DFT results

Q: What does DFT (PBE) give for TmPdIn [P-62m, hexagonal]?
A: The V/N is 21.5 A^3/atom.

Task: estimate the an independent-particle absorption spectrum (r²SCAN+U, shifted to HSE06's gap) result for LiMnVO4 [Cmcm, orthorhombic] (gap: HSE06, wavelength: 589, thickness: 500).
Answer: computed blueshift of the optical absorption onset from the electronic band gap 0.09 eV, variation of the optical absorption onset with polarisation 0.02 eV, α(589 nm) 0.00 per μm, theoretical maximum solar cell efficiency for a film 500 nm thick 0.8 %, n(589 nm) 2.18 and 589 nm birefringence 0.095

Q: What does DFT (r2SCAN) give for Ag3AsSe4 [I-43m, cubic]?
A: The V/N is 22.6 A^3/atom.

Q: What does hybrid DFT (HSE06) give for CsCl-type TlI?
A: The computed smallest direct gap is 2.57 eV.
Measurements on TlI (Cmcm) find a band gap of 2.79 eV.